Computed values

At the DFT (r2SCAN) level, Al4N2PAs [P-42m] shows a computed band gap of 0.00 eV.